| Crystal | Space group | System | Functional | Remark | Result |
|---|---|---|---|---|---|
| MnNaRb$_2$F$_6$(100) | I4/mmm | 8.8 Å film | GGA-PBEsol | - | largest spin moment on one atom 3.333 μB |
| AgSbSe(010) | Pnma | 4.3 Å film | r2SCAN+rVV10+SOC | doubtful: it includes the strain energy of another functional's geometry | surface energy 0.41 J/m2 |
| ZnHgS$_2$ | - | (100) slab, about 10 Å thick (on the ordered crystal's own axes), with Se for the outermost S | HISS+SOC | - | calculated smallest direct gap 2.608 eV |
| SiC (silicon carbide) | - | P$_{\mathrm{Si}}$ center in a sheet, 6.25% P | r²SCAN | - | net spin moment of the cell 1 μB; largest spin moment on one atom 0.153 μB |